Formula & Case & Method & Remark & Result \\
\hline
reaction Al(acac)Cl2* → AlCl2* + acac* on Al-terminated θ-CuAl2(001) & acac: acetylacetonate & r2SCAN+rVV10//rev-vdW-DF2 & this method puts whole depositions too far uphill; an adsorbate has partly split; the surface itself rearranges & surface reaction energy ΔE, each adsorbate in its own cell 0.34 eV \\
clean Mo(110) & reaction Ru(tmm)(CO)3 → Ru(tmm)(CO)2* + CO* (Ru(tmm)(CO)3 = tricarbonyl(trimethylenemethane)ruthenium) at a full inhibitor layer of (dimethylamino)trimethylsilane (bound by SiMe3(NMe2) → SiC5H14N* + ½ H2; 2.0 per nm²), less one molecule per cell,, slab cell with a surface area of 1.54 nm² & r2SCAN+rVV10 & not checked against measurements & energy change of reaction from isolated reactants to adsorbed products -5.09 eV \\
elementary step CH₂CHCHCH₂O* + * → CH₂CHCHCH₂* + O* on Rh(211) & - & rev-vdW-DF2 & not checked against measurements & surface reaction energy ΔE, each adsorbate in its own cell -0.79 eV \\
Ru(0001) surface covered by a quarter monolayer of oxygen on hcp sites in a (2×2) pattern & reaction aniline → NHPh* + H* (by N-H scission, on the surface's metal atoms), slab cell with a surface area of 1.01 nm² & optB88-vdW//r2SCAN+rVV10 & not checked against measurements & energy change of reaction from isolated reactants to adsorbed products -0.89 eV \\
reaction H2* + F* → HF* + H* on Si/Ti-terminated C54-TiSi2(131) (axes a < b < c) & - & rev-vdW-DF2 & not checked against measurements & surface reaction energy ΔE, each adsorbate in its own cell 1.34 eV \\
elementary step CH₃CHNHCH₃* + * → CH₃CNHCH₃* + H* on Ir(111) & - & rev-vdW-DF2 & not checked against measurements & surface reaction energy ΔE, each adsorbate in its own cell -0.24 eV \\
Co(0001) surface reaction H* + AlCl* → HCl* + Al* & - & r2SCAN+rVV10//rev-vdW-DF2 & this method puts whole depositions too far uphill & surface reaction energy ΔE, each adsorbate in its own cell 2.66 eV \\
a-WO₃ with 4.1 OH/nm² (W native oxide model) & reaction OH* + H2 → H* + H2O, slab cell with a surface area of 1.46 nm² & optB88-vdW//r2SCAN+rVV10 & not checked against measurements; one patch of a glass that a learned potential made & E(separated products) − E(separated reactants) 1.23 eV \\
clean Cu(111) & reaction [CH3S]* + Hf(NMe2)4 → NMe2* + [CH3S]Hf(NMe2)3 (Hf(NMe2)4 = tetrakis(dimethylamido)hafnium) at a full inhibitor layer of methanethiol (bound by MeSH → CH3S* + ½ H2; 6.1 per nm²), slab cell with a surface area of 1.48 nm² & rev-vdW-DF2//r2SCAN+rVV10 & not checked against measurements; the separated products may be too high & E(separated products) − E(separated reactants) 1.47 eV \\
CH₃N(C)CH₂CH₂N(C)CH₂* → CH₃N(C)CH₂CH₂NC* + CH₂* on Al/Co-terminated CoAl(110) & - & optB88-vdW//rev-vdW-DF2 & not checked against measurements & surface reaction energy ΔE, each adsorbate in its own cell -0.47 eV \\
elementary step CH₂CH₂I* + * → C₂H₄* + I* on Ni(111) & - & rev-vdW-DF2 & not checked against measurements & surface reaction energy ΔE, each adsorbate in its own cell -2.23 eV \\
H-capped silicon (100)-(2×1) surface, one H on each atom of the dimers & reaction HfCp2Me2 → Hf(C5H5)2Me* + Me* (opening one of the surface's Si-Si bonds; HfCp2Me2 = bis(cyclopentadienyl)dimethylhafnium), slab cell with a surface area of 1.18 nm² & ωB97M-V//r2SCAN+rVV10 & not checked against measurements & energy change of reaction from isolated reactants to adsorbed products -0.69 eV \\